an O vacancy near the interface of Al2O3 on Al0.25Ga0.75N(0001), 4.7 Å into the amorphous Al2O3 from interface 2, the N face, (000-1), of Al0.25Ga0.75N against Al2O3, total charge +1, reaction: H in the O vacancy → the vacancy + H on a nearby anion by r2SCAN meta-GGA (remark: one path at one site in one model; not checked against measurements) => Ea (forward) 3.18 eV, activation energy of the reverse reaction 0.26 eV, ΔE_rxn 2.92 eV
zinc-blende SiGe (F-43m), vacancy of Ge next to a vacancy of Ge, an ordered alloy, net spin 0 μB at charge 0 and 1 μB at charge -1 by HSE06 hybrid DFT (remark: the same atoms are lower as another defect; the spin is unsure; may be a broken-symmetry spin state) => acceptor ionization energy (-1/0) 0.37 eV, transition level ε(-1/0) measured down from the CBM 0.72 eV
La-on-Si substitutional center near the interface of SiO2 with the polar basal planes of 4H-SiC, interface 2: SiO2 on C-face 4H-SiC(000-1), depth in SiC: 0.9 Å, nearest neighbors of site: 4 C by HISS (remark: one site in one model; one charge is only metastable; includes a wider rearrangement of the stack; not converged with the cell's size) => trap energy ET − EV for the -1/-2 transition, with EV of 4H-SiC 3.90 eV
*CH3C(CH3)NCHCH → *CH3C(CH3)N + *C2H2 on the Al-terminated (10-11) facet of Ni2Al3 by r2SCAN+rVV10//rev-vdW-DF2 (remark: the same calculation in rev-vdW-DF2 missed its lab check) => barrier height from the adsorbed reactant to the transition state 0.84 eV
orthorhombic rhodium monosilicide (RhSi) (Pnma, no. 62), vacancy-mediated migration of Co, substitutional on the Rh site, paired with a Rh vacancy, b < a < c setting by optB86b-vdW on r2SCAN geometries (remark: the same calculation in r2SCAN missed its lab check; an upper bound) => activation energy of diffusion at a fixed vacancy concentration 2.78 eV
C (Fd-3m), interstitial C, charge -2, Cs symmetry, atom: the defect's C, with 4 C as neighbours by r2SCAN meta-GGA (remark: the structure may be metastable in r2SCAN) => on-site force constant along the stiffest axis (all other atoms fixed) 84.2 eV/Å², self-force constant along the middle principal axis with the rest of the lattice frozen 62.1 eV/Å², lowest eigenvalue of the single-atom Hessian (all other atoms frozen) 39.6 eV/Å²
OH-terminated anatase TiO2(001) (4.7 terminal OH nm⁻²), Ti atom (in F2HOTi; bonded to 2 F and O, and to 2 O of the surface) of the adsorbed product of the step O-TiF3* + H2O → O-TiF2(OH)* + HF (earlier: TiF4 binds at O-H and loses F as HF), at a coverage of 0.78/nm² by r2SCAN on r2SCAN+rVV10 geometries (remark: the real surface's full reconstruction is left out; the product may have lower forms) => net Bader charge of the titanium atom in the ground state 2.36 e
Mo_Ge-doped rutile-type GeO2 (P42/mnm) at 6.25% Ge-site occupancy (2.2×10^21 cm^-3), without spin-orbit coupling, periodic arrangement of neutral dopant atoms, undoped bulk r2SCAN cell dimensions by LAK on r2SCAN geometries (remark: not checked against measurements) => magnetic moment per impurity atom 2 μ_B, local spin moment m_Mo 1.69 μ_B, magnetic moment on the ligands of Mo 0.05 μ_B
regular As-As bond with an added O atom near the Al2O3/As-terminated In0.5Ga0.5As(001) interface, at a depth of 1.2 Å in In0.5Ga0.5As, measured from interface 1 between its upper As-terminated (001) face and Al2O3 by HSE06 hybrid DFT (remark: one site in one model; not checked against measurements) => binding energy of O relative to a free O atom (positive if bound), charge state +2 before and after binding 5.03 eV, binding energy of O relative to a free O atom (positive if bound), charge state +1 before and after binding 5.13 eV, energy released on binding a free O atom when EF lies at the top of the In0.5Ga0.5As valence band 4.95 eV
gas-phase proton-transfer reaction Mo(CH3O)2Cl3 + CH3OH → Mo(CH3O)3Cl2 + HCl by transition-state theory with Eckart tunneling on ωB97M-V//ωB97X-D3(BJ) (remark: this method missed its lab check on rates; overstated, as the saddle lies below the reactants) => high-pressure-limit log₁₀(reaction efficiency per collision) at 100 °C -3.9, high-pressure-limit log₁₀(reaction efficiency per collision) at 200 °C -4.3, high-pressure-limit log₁₀(reaction efficiency per collision) at 300 °C -4.5, high-pressure-limit log₁₀(reaction efficiency per collision) at 400 °C -4.7
amorphous phase of Nb2O5, one Kr atom, at one cell's bottleneck, in a ring of 5 Nb and 5 O atoms, centred 1.97 Å from the nearest atom of the undisturbed glass, closest contact Kr to O 2.53 Å by r2SCAN+rVV10 (remark: a learned potential made the glass; bonds of the glass change; one of the path's saddles is unconfirmed, so the barrier may be too low) => jump length across the barrier 4.2 Å, maximum net displacement of a glass atom in the jump over the barrier 1.4 Å, diffusion barrier of that individual hop from its less stable site, with coarser settings 1.23 eV, hopping barrier for that one jump from its deeper minimum, using coarser settings 2.14 eV
tetragonal titanium trialuminide (Al3Ti) (I4/mmm, no. 139), free-standing [100] nanowire (d = 1.58 nm), D0₂₂ structure, 48 atoms per repeat, Al36Ti12, 300 K, current along the wire axis by RPBE on rescaled r2SCAN geometries (remark: not checked against measurements; functionals differ widely on its moments) => conductance in the ballistic limit 9.22 G₀, area-normalized ballistic conductance 0.355 ×10¹⁵ S/m², ballistic conductance per unit area normalised by its bulk value 0.661, ratio of electrical conductivity to that of the bulk for a common constant relaxation time 0.304, relative contribution of the majority spin channel to the total ballistic conductance 52 %